Formula & Space group & Case & Method & Remark & Result \\
\hline
orthorhombic Ta$_2$RuCo$_2$Ni$_3$ & Amm2 & - & r2SCAN+rVV10 & - & volume 12.3 Å³/atom \\
Mg3Pb4S3Se4 & R3m & neutral Pb-on-Mg antisite (site 3 of 3), 42-atom cell & PBEsol & doubtful: it relaxed to a cell whose proportions differ from the given one's by over 8% & calculated widest gap near the Fermi level 0.327 eV; calculated gap between filled and empty levels 0.327 eV \\
Sr$_2$Zn$_3$O$_5$ & - & (010) film, slab thickness of about 8 Å, indexed in the ordered cell, Zn atoms nearest the surface replaced with Hg & sX-LDA & - & calculated band gap 1.87 eV \\
CuTi2Bi3 & P-4m2 & neutral Cu-on-Bi antisite (8-fold site), 24-atom cell & PBEsol & - & density of states within about 0.4 eV of the Fermi level 0.847 states/eV per atom \\
Hf$_2$NiGeSi & - & (010) film, ~8 Å thick, indexed on the ordered crystal's axes & PBEsol & - & density of states within about 0.2 eV of the Fermi level 0.771 states/eV per atom \\
HfV3In2C2 & P3m1 & - & mBEEF & - & density of states within about 0.4 eV of the Fermi level 0.628 states/eV per atom \\
rock-salt SrO & Fm-3m & V substituting for Sr, 1 in 16 & PBEsol & - & net spin moment of the cell 3 μB; largest spin moment on one atom 2.460 μB \\
Sn2Ge4SeTe5 & P3m1 & Bi substituting for Sn (3-fold site), 1 in 6 & LDA & doubtful: it includes the strain energy of another functional's geometry & substitution energy 0.66 eV \\
trigonal Ge$_2$As$_2$Te$_5$ & P$\bar{3}$m1 & Ir-on-Ge substitution, 1 of 8 replaced & LDA & doubtful & net spin moment of the cell 0.001 μB; largest spin moment on one atom 0.000 μB \\
Hf3TiN4 & C2/m & neutral N vacancy (site 4 of 5), 48-atom cell, from the pure elements & PET-OMat-S (machine-learned potential) & - & formation energy 3.38 eV \\
tetragonal CoPtNi$_2$ & I$\bar{4}$m2 & (100)-oriented surface, 3.6 Å slab & EAM (force field) & - & surface energy 2.44 J/m2 \\
orthorhombic Ni$_2$CuAl & Pmmm & (110)-oriented surface, 6.2 Å slab & PBEsol & - & density of states within about 0.2 eV of the Fermi level 0.434 states/eV per atom \\